DFT results

BN (F-43m), zinc-on-boron substitution, charge 0, spin 1/2, about C3v symmetry, nucleus: B with 4 N at 1.50 to 1.58 Å, 3.19 Å from the atom with the most spin, mean of 6 alike | DD-PBE0 on HSE06 geometries (remark: the sign means little, as η is near 1) | ¹¹B quadrupolar coupling constant C_Q -0.46 MHz